Computed values

Within r²SCAN, orthorhombic Al6Mn (+2.4% shear, axes [001] and [100]) is found to have a DOS near EF (about ±0.4 eV) of 0.314 states/eV per atom, an E_strain of 1.740 meV atom⁻¹ and a shear stress τ of 1.547 GPa. WIrO4 in No. 109 was studied in optB88-vdW, where its DOS near EF (about ±0.4 eV) equals 0.468 states/eV per atom. Within vdW-DF2, ZrSn3S7Te in P3m1 (+1.6% uniaxial strain along [1-100], other dimensions held) is found to have a DOS near EF (about ±0.4 eV) of 0.184 states/eV per atom. Within r²SCAN, Sn3Sb2Se6 in P-31m is found to have a DOS near EF (about ±0.4 eV) of 0.138 states/eV per atom. Within GGA-PBEsol, Hf5Ge3 in No. 193 is found to have a DOS near EF (about ±0.4 eV) of 0.490 states/eV per atom. Within TM, AgNiCoSb4 in No. 12 is found to have a DOS near EF (about ±0.4 eV) of 0.548 states/eV per atom. Fe3SrBa2O9 in No. 164 (+0.75% shear, axes [11-20] and [1-100]) was studied in HSE, where its DOS near EF (about ±0.4 eV) equals 0.091 states/eV per atom, its spin polarisation in the vicinity of the Fermi level equals 96.16 % and its largest local magnetic moment (spin contribution) equals 3.716 Bohr magnetons. Within PBEsol+SOC, CuAu-I-type MnRh is found to have a DOS near EF (about ±0.4 eV) of 1.165 states/eV per atom, a largest local magnetic moment (spin contribution) of 2.492 Bohr magnetons and a largest absolute orbital contribution to an atom's magnetic moment of 0.020 Bohr magnetons. When it is measured, the ordered moment is 2.3 μB (tetragonal CuAu (L1_0) type, for Mn, 77 K, neutron diffraction). Within r²SCAN, Cr2B in Fddd (+3.6% biaxial strain in the (001) plane) is found to have a DOS near EF (about ±0.4 eV) of 0.797 states/eV per atom, an E_strain of 46.38 meV atom⁻¹ and an average in-plane normal stress (+ tensile, − compressive) of 20.82 GPa. Co3V in No. 194 ((0001) biaxial strain, ε = +3%) was studied in DFT-LDA, where its DOS near EF (about ±0.4 eV) equals 1.174 states/eV per atom. Sn2WNbTe8 in No. 25 was studied in rev-vdW-DF2, where its DOS near EF (about ±0.4 eV) equals 0.615 states/eV per atom. TaZrMg2N4 in No. 10 was studied in r²SCAN, where its DOS near EF (about ±0.4 eV) equals 0.200 states/eV per atom. Within r²SCAN, Pt6MnLi5 in No. 71 (ferromagnetic configuration) is found to have a DOS near EF (about ±0.4 eV) of 0.396 states/eV per atom, a spin polarisation in the vicinity of the Fermi level of 17.70 % and a largest local magnetic moment (spin contribution) of 3.841 Bohr magnetons. MnV11 in No. 71 was studied in r²SCAN, where its DOS near EF (about ±0.4 eV) equals 1.392 states/eV per atom. Within r²SCAN+rVV10, In8IrLa2 in No. 123 is found to have a DOS near EF (about ±0.4 eV) of 0.380 states/eV per atom. Within DFT-LDA, Hf2Zr3Se4Te6 in Cm is found to have a DOS near EF (about ±0.4 eV) of 0.285 states/eV per atom.